First-principles data

CaGeAs₂O₈ [#12] | MN12-L | calculated band-gap energy 3.56 eV